Simulation summary

monoclinic K₂Mn(SO₄)F₃ (P2₁/c, no. 14); r2SCAN+U; ⟨q_Bader⟩(K) 0.91 e; ⟨q_Bader⟩(Mn) 2.00 e; ⟨q_Bader⟩(S) 4.07 e; ⟨q_Bader⟩(O) -1.41 e; ⟨q_Bader⟩(F) -0.74 e